Calculated properties

monoclinic ordered Hf0.5Zr0.5O2 (P21/m, No. 11), +0.5% uniaxial strain along [100] by GGA-PBEsol (remark: doubtful) -> hole mass (harmonic mean over directions) 1.196 m_e
orthorhombic ordered Mo0.75W0.25Se2 (Pmm2, No. 25), -1.5% biaxial strain in the (010) plane by PBE+D3(BJ) -> hole mass (harmonic mean over directions) 1.020 m_e, energy relative to the unstrained cell 6.757 meV/atom, mean in-plane stress, positive in tension -3.556 GPa
monoclinic InGa5P3As3 (Cm, No. 8), -0.75% biaxial strain in the (001) plane by DFT-LDA -> hole mass (harmonic mean over directions) 0.146 m_e
monoclinic Li5SbO5 (C2/m, No. 12) by GGA-PBEsol (remark: doubtful) -> hole mass (harmonic mean over directions) 1.398 m_e
rhombohedral YLuScAlO6 (R3, No. 146), on the lattice of LuInScAlO6 by r2SCAN meta-GGA -> hole mass (harmonic mean over directions) 1.955 m_e
InAl2Sb3 (P1), +4.5% uniaxial strain along [001] by r2SCAN+D3(BJ)-ATM -> hole mass (harmonic mean over directions) 0.141 m_e, energy relative to the unstrained cell 14.49 meV/atom, uniaxial stress, positive in tension 3.378 GPa
trigonal Cd5HgTe6 (P3m1, No. 156) by GGA-PBEsol (remark: doubtful: the gap is so narrow that the bands may be inverted) -> hole mass (harmonic mean over directions) 0.093 m_e
orthorhombic GeSnO3 (Amm2, No. 38) by GGA-PBE -> hole mass (harmonic mean over directions) 1.775 m_e
tetragonal Ba2TiSnO6 (P4/mmm, No. 123), +3% uniaxial strain along [100], other dimensions held by GGA-PBEsol -> hole mass (harmonic mean over directions) 1.093 m_e, energy relative to the unstrained cell 10.51 meV/atom, uniaxial stress, positive in tension 8.448 GPa
In2AlAs3 (Cc) by GGA-PBEsol -> hole mass (harmonic mean over directions) 0.069 m_e
monoclinic Sc4AlGaN6 (C2/m, No. 12) by DFT-LDA -> hole mass (harmonic mean over directions) 0.547 m_e
BaGeBr4 (P4/nmm) by r2SCAN+rVV10 -> hole mass (harmonic mean over directions) 1.073 m_e
Ti2SiO6 (C2), -3% uniaxial strain along [001], other dimensions held by r2SCAN meta-GGA (remark: doubtful) -> hole mass (harmonic mean over directions) 2.165 m_e
cubic ordered PbHf0.5Zr0.5O3 (Fm-3m, No. 225), on the lattice of Pb2HfTiO6 by GGA-PBE -> hole mass (harmonic mean over directions) 0.403 m_e
cubic TlZnLaMoO6 (F-43m, No. 216) by AM05 -> hole mass (harmonic mean over directions) 1.091 m_e
willemite-II Si3N4 by GFN1-xTB (tight binding) (remark: doubtful) -> hole mass (harmonic mean over directions) 2.416 m_e